First-principles data

| Formula | Case | Theory | Remark | Pair potential V(r) at r = 0.125 Å [eV] | Pair potential V(r) at r = 0.15 Å [eV] | Pair potential V(r) at r = 0.2 Å [eV] | Pair potential V(r) at r = 0.25 Å [eV] | Pair potential V(r) at r = 0.3 Å [eV] | Pair potential V(r) at r = 0.35 Å [eV] |
|---|---|---|---|---|---|---|---|---|---|
| pair of neutral Li and Lu atoms in vacuum | lowest electronic state found, relative to the separate atoms | scalar-relativistic ωB97M-V | not checked against measurements | 9027.4 | 6462.6 | 3583.8 | 2163.3 | 1402.2 | 955.6 |